InGa5AlSb7 (space group R3m) by GAM => volume 32.4 Å³ per atom
Hg3ZnSeTe3 (space group R3m) by DFT (PBEsol) => volume 31.4 Å³ per atom
HgCd2S3 (space group I-4m2) by TM => volume 25.4 Å³ per atom
CsNaLiSb (space group R3m) by DFT (PBEsol) => volume 37.0 Å³ per atom